| Formula | Symmetry | System | Method | Remark | Result |
|---|---|---|---|---|---|
| C15 LuNi₂ | - | - | r2SCAN meta-GGA | - | magnetization M 0.0 μB/atom |
| MoTa₂Ti | F-43m, #216 | spin-orbit: if heavy | Ziman's formula (on r2SCAN's electron-phonon coupling, with PBEsol's spin-orbit correction) | - | (1/ρ)(dρ/dT) of the phonon-limited resistivity at 300 K in r2SCAN with any SOC correction 0.354 % per K |
| CaRu2Si2 | I4/mmm | (001) surface | r2SCAN meta-GGA | - | surface energy 1.3 J/m^2 |
| O₃SiV | C2/c, #15 | - | Boltzmann equation in r2SCAN+U | - | wave-like tunneling fraction of the lattice thermal conductivity at 300 K from the Boltzmann transport equation with r2SCAN+U 1.84 %; mean relative phonon linewidth at 300 K (BTE, r2SCAN+U) 0.70 % |
| CaO₄U | R-3m, #166 | - | r2SCAN with independent particles and HSE06's gap, at long wavelengths | - | static birefringence Δn (IPA) 0.026; zero-frequency IPA refractive index n(0) 2.24 |
| IrS₅Y₆ | C2/m, #12 | - | phonons alone in PBEsol, at 300 K | - | electron mean free path at 300 K 3.6 nm |
| Al₅As₃S₃ | Pmm2, #25 | - | an optimally tuned hybrid (PBE-based) | - | optimally tuned αSR 31.0 %; spread of the Wannier function used for tuning 2.90 Å² |
| S₂Sc₂Te | Fddd, #70 | - | r2SCAN meta-GGA | - | V/N 24 A^3/atom |
| Ga₄Se₇Sn | Pc, #7 | - | HSE06 hybrid DFT | - | electron complexity factor (HSE06) 1.5; HSE06 electron effective mass along the lightest direction 0.20 m_0; HSE06 conduction-band effective mass in the heavy-mass direction 1.60 m_0; minimum vertical separation between the two lowest conduction bands near the CBM (HSE06) 0.08 eV; assured electron complexity factor (HSE06) 1.5; assured electron density-of-states effective mass (HSE06) 0.40 m_0 |
| N₃Sc₂Ti | P-3m1, #164 | spin-orbit: if heavy | r2SCAN meta-GGA | - | r2SCAN logarithmically averaged phonon energy ħω_log, with the spin-orbit coupling correction if any 39.9 meV; r2SCAN London penetration depth λL in the clean limit, including any SOC correction 53 nm; intrinsic coherence length ξ0 1649 nm; product λ⟨ω²⟩ of EPC constant and mean square phonon frequency in r2SCAN, with any SOC correction 821 meV² |
| wurtzite-derived Mg₂N₃Sb | Cmc2₁, #36 | - | a fit to the RPA's screening (on r2SCAN's bands) | - | reciprocal screening length 1.31 Å⁻¹ |
| (010) NiPtSi₂ surface | Pmc2₁, #26 | no spin | r2SCAN meta-GGA | - | surface energy 1.8 J/m^2 |
| N₂Sc₃Zn | P6₃/mmc, #194 | - | r2SCAN, with independent particles | - | film extinction coefficient at 365 nm 1.39; real part of the film's complex refractive index at 365 nm 2.28 |
| Li4Mn3Fe3Sb2O16 | P1 | - | r2SCAN+U | - | magnetization M 0.1 μB/atom |
| AlInSe₃ | P6₁, #169 | - | r2SCAN+rVV10, without spin-orbit coupling, over all directions | - | me* 0.63 m_0 |
| AsCd₂P₃Sn₂ | C2, #5 | - | r2SCAN+rVV10 | - | V/N 26 A^3/atom |
| (010) AuCdKSe₂ surface | Cmme, #67 | - | r2SCAN+rVV10 | may be polar | surface energy 0.8 J/m^2 |
| O₅SiV₂ | I4₁/amd, #141 | - | Boltzmann equation in r2SCAN | - | off-diagonal share of the lattice thermal conductivity at 300 K from r2SCAN Boltzmann transport 9.40 %; ⟨Γ/ω⟩ (phonon BTE, r2SCAN, 300 K) 2.11 % |
| NbO₄Ta | P2₁, #4 | - | r2SCAN meta-GGA | - | bulk modulus B 242 GPa |
| Zn2Ge2AsP3 | C2 | - | r2SCAN meta-GGA | - | bulk modulus B 81 GPa |
| Ba₂CaO₆U | P2₁/c, #14 | temperature: 300 | HSE06 hybrid DFT | - | κL along c at 300 K (HSE06, phonon BTE) 1.80 W/(m K) |
| α-BeH₂ | - | - | DD-r2SCANH | - | DD-r2SCANH minimum direct gap minus fundamental gap 0.00 eV |
| Li₂Nb₄O₁₃Sr₃ | I4/mmm, #139 | - | r2SCAN meta-GGA | - | D_calc 5.21 g/cm^3; E_compound − E_competing phases 16 meV/atom; atomization energy per atom 6.25 eV atom⁻¹; electronic density of states at the Fermi level N(EF) 0.16 per eV per atom |
| Hf2Mn3Ge | P63/mmc | j: 0.6, double counting: fixed, bands: r2scan, kelvin: 600 | r2SCAN+DMFT at 600 K with J = 0.6 eV and a fixed double counting | - | relative change in ρ at one-tenth of the assumed scattering rate 42 %; electronic thermal conductivity κe in the paramagnetic state at 600 K from DMFT 13.5 W/(m K) |
| Cu₄Sr₃Zn₄ | Immm, #71 | - | r2SCAN meta-GGA | - | magnetization M 0.0 μB/atom |
| Nb4H3Se2S6 | P63/mmc | - | r2SCAN+rVV10 | - | V/N 17 A^3/atom |
| As₂STe₂ | R-3m, #166 | start: r²SCAN | G₀W₀@r2SCAN | - | minimum direct G0W0 band gap (r2SCAN starting point) 1.02 eV; Eg,dir − Eg (G0W0 on r2SCAN) 0.08 eV |
| Al₅CuS₈ thiospinel | - | - | PBEsol, with HSE06's band energies | - | p-type Seebeck coefficient magnitude predicted by that model for 10¹⁸ carriers/cm³ 670 μV K⁻¹; HSE06 valence-band density-of-states mass 6.88 m_0 |
| HfTiSb | Pnma | - | Meep, on r2SCAN | - | WGP ER (λ = 365 nm) 28.2 dB; transmittance of the wire-grid polariser at a wavelength of 365 nm 65 % |
| Cu₂Se₃Si | Cc, #9 | - | r2SCAN's bands fitted to HSE06's (with spin-orbit coupling) | - | HSE06 band gap of the underlying bands, including spin–orbit coupling 1.41 eV |
| V2Mn3Ga | Cmmm | - | r2SCAN meta-GGA | - | modulus of elasticity in shear 77 GPa; elastic modulus (E) 181 GPa |
| Al₂Co | Fd-3m, #227 | - | r2SCAN meta-GGA | - | E_form -0.4 eV atom⁻¹ |